DFT results

| Crystal | Space group | System | Functional | Remark | Substitution energy [eV] |
|---|---|---|---|---|---|
| Co6Cu | C2/m | Au substituting for Co (next to 10 Co and 2 Cu), 1 in 30 | MACE-MPA-0 (machine-learned potential) | - | 0.78 |
| CuHg2BSe4 | I-4 | Ga substituting for B, 1 in 5 | DFT (LDA) | doubtful: it includes the strain energy of another functional's geometry | -1.23 |
| CsCl-type CaHg | Pm-3m, No. 221 | substitutional In on the Hg site (In_Hg), 1 out of 16 | DFT (r2SCAN) | - | 0.05 |
| sodium orthogermanate (Na4GeO4) | P-1, No. 2 | substitutional S on the O site (S_O) (site 2 of 4), 1 out of 16 | r2SCAN+rVV10 | - | 2.17 |
| Pt4Pd3Al | C2/m, No. 12 | substitutional Ga on the Al site (Ga_Al), 1 out of 4 | DFT (r2SCAN) | - | 1.01 |
| Pt2CuAl | Pmmm, No. 47 | substitutional Ag on the Cu site (Ag_Cu), 1 out of 8 | DFT (r2SCAN) | - | 0.78 |
| Nb5Se4 | I4/m, No. 87 | substitutional N on the Se site (N_Se), 1 out of 12 | rev-vdW-DF2 | doubtful: it includes the strain energy of another functional's geometry | 0.60 |
| BaPdGa6 | P4/mmm, No. 123 | substitutional In on the Pd site (In_Pd), 1 out of 4 | hybrid DFT (HSE06) | - | 1.85 |
| Sr2MgAg | Fm-3m, No. 225 | substitutional Pb on the Mg site (Pb_Mg), 1 out of 8 | PET-OMat-S (machine-learned potential) | - | -1.38 |
| MgHg3S4 | P-43m, No. 215 | substitutional In on the Mg site (In_Mg), 1 out of 4 | optB88-vdW | doubtful: it includes the strain energy of another functional's geometry | 2.06 |
| CsCl-type cesium auride | - | substitutional Hg on the Au site (Hg_Au), 1 out of 16 | r2SCAN+D3(BJ) | doubtful: it includes the strain energy of another functional's geometry | 0.35 |
| InGa6P7 | P1, No. 1 | substitutional Ge on the Ga site (Ge_Ga) (site 2 of 3), 1 out of 12 | WC | doubtful: it includes the strain energy of another functional's geometry | 1.48 |
| GdIrIn | P31m | Mn substituting for Ir (next to 6 Gd and 3 In), 1 in 9 | hybrid DFT (HSE06) | doubtful: it includes the strain energy of another functional's geometry | 1.97 |
| cadmium tin phosphide chalcopyrite | - | substitutional Ca on the Cd site (Ca_Cd), 1 out of 8 | DFT (r2SCAN) | - | -1.24 |
| BeAg2SnTe4 | I-42m, No. 121 | substitutional Pb on the Ag site (Pb_Ag), 1 out of 8 | r2SCAN+SOC | doubtful: it includes the strain energy of another functional's geometry | 0.60 |
| LaYCu2O2Te2 | P4mm | I substituting for Te (site 1 of 2), 1 in 8 | r2SCAN+D3(BJ) | - | 0.63 |
| γ-molybdenum monocarbide | P-6m2, No. 187 | substitutional Ca on the Mo site (Ca_Mo), 1 out of 18 | DFT (r2SCAN) | - | 5.13 |
| orthorhombic cadmium stannate | - | substitutional Si on the Cd site (Si_Cd), 1 out of 8 | DFT (LDA) | doubtful: it includes the strain energy of another functional's geometry | -0.22 |
| Ga2AlAsSe3 | Cm, No. 8 | substitutional Sn on the Al site (Sn_Al), 1 out of 6 | MACE-MPA-0 (machine-learned potential) | - | 1.36 |
| HfRh3B | Pm-3m, No. 221 | substitutional Zr on the Hf site (Zr_Hf), 1 out of 7 | hybrid DFT (HSE06) | - | 0.13 |
| HfNi2Si2 | I4/mmm, No. 139 | substitutional Al on the Ni site (Al_Ni), 1 out of 10 | DFT-PBEsol | - | 1.09 |
| MgPt8 | I4/mmm, No. 139 | substitutional Cu on the Pt site (Cu_Pt) (next to 1 Mg and 11 Pt), 1 out of 24 | PET-OMat-S (machine-learned potential) | - | -0.01 |
| TaRuCu2 | I4/mmm, No. 139 | substitutional Mo on the Ru site (Mo_Ru), 1 out of 9 | OFR2 | doubtful: it includes the strain energy of another functional's geometry | 1.21 |
| PdCuAl2 | P4/mmm, No. 123 | substitutional Pt on the Cu site (Pt_Cu), 1 out of 8 | GAM | doubtful: it includes the strain energy of another functional's geometry | -1.42 |